monoclinic TaB3 (C2/m, no. 12) by r²SCAN => theoretical density 10.34 g cm⁻³, cohesive energy of the solid 7.10 eV per atom, Fermi-level density of states 0.232 per eV per atom